Computed values

DFT (PBE) gives InAlO₃ (R32, No. 155) a CBM effective mass of 0.27 m₀.
PW91 gives Zn₆SSe₃Te₂ (P3m1, No. 156) (external pressure of 4.5 GPa) a CBM effective mass of 0.11 m₀.
DFT-LDA gives V₂O₅ (divanadium pentoxide) (Pmmn, No. 59) (-1% uniaxial deformation along [100]) a CBM effective mass of 1.92 m₀.
PW91 gives CdMg₃N₂I₂ (Cmm2, No. 35) a CBM effective mass of 0.27 m₀.
RPBE predicts that Mg₂PCl (R3m, No. 160) has a CBM effective mass of 0.23 m₀.
DFT-LDA predicts that Hf₂GeSiO₈ (I4̄, No. 82) has a CBM effective mass of 1.21 m₀.
DFT (PBE) predicts that Sb₂GaP₂As (Cm, No. 8) (remark: doubtful: the gap is so narrow that the bands may be inverted) has a CBM effective mass of 0.59 m₀.
mBJ predicts that TiZrBa₂O₆ (Pmm2, No. 25) has a CBM effective mass of 1.04 m₀.
LDA (VWN) gives Pb2FeH6 (Fm-3m) a CBM effective mass of 0.60 m₀.
DFT (PBE) gives a sheet of ZrSn3S8 (-1.2% biaxial strain in its plane) a CBM effective mass of 0.33 m₀.
PBE+D3(BJ) gives SnGeSiN₄ (Pm, No. 6) (-1% uniaxial deformation along [100]) a CBM effective mass of 0.30 m₀.
DFT (PBEsol) predicts that Al₂YLaO₆ (R32, No. 155) has a CBM effective mass of 1.24 m₀.
DFT (PBEsol) gives HfSn2SiO8 (Cmm2) (-0.75% uniaxial strain along [010]) a CBM effective mass of 0.31 m₀.
DFT (PBEsol) predicts that Mg₄Cd₃O₇ (Imm2, No. 44) has a CBM effective mass of 0.24 m₀.
DFT (PBEsol) predicts that Ta₂LiKO₆ (R32, No. 155) has a CBM effective mass of 0.48 m₀.
DFT (PBEsol) predicts that CaSb2O6 (P-31m) (on the lattice of PbSb2O6) has a CBM effective mass of 0.39 m₀.
DFT (PBE) predicts that YSc2InN4 (Cm) (remark: doubtful) has a CBM effective mass of 0.42 m₀.
DFT (PBEsol) gives Li₂CaSiO₄ (lithium calcium orthosilicate) (P3₁21, No. 152) (+1.2% uniaxial deformation along [0001]) a CBM effective mass of 0.62 m₀.
DFT (r2SCAN) gives Al₃Sc₅N₈ (R3̄m, No. 166) (external pressure of 12 GPa) a CBM effective mass of 0.34 m₀.
DFT (r2SCAN) gives La2BiAlO6 (C2/m) a CBM effective mass of 1.10 m₀.
rev-vdW-DF2 predicts that Mo₂W₂Se₅Te₃ (P3m1, No. 156) (-2% uniaxial deformation along [112̄0]) (remark: doubtful: the gap is so narrow that the bands may be inverted) has a CBM effective mass of 0.68 m₀.
DFT (PBE) gives Mn2STe (Pm) (+1.5% uniaxial strain along [100], other dimensions held) a CBM effective mass of 1.79 m₀.
DFT (r2SCAN) predicts that 2H-carborundum (+1.5% biaxial strain in (0001), no Poisson relaxation) has a CBM effective mass of 0.35 m₀. Experiment gives unstrained SiC (α, P63mc) an electron mass of 0.6 m_e (averaged effective mass).
DFT (PBEsol) predicts that Mg2InAl3O8 (Cm) (-2.4% biaxial strain in the (100) plane) has a CBM effective mass of 0.34 m₀.